Calculated properties

According to r2SCAN+rVV10, BaPdBi2 (space group Cmcm) has an elastic modulus c44 of 18.3 GPa, an elastic modulus c55 of 18.7 GPa and an elastic modulus c66 of 22.8 GPa.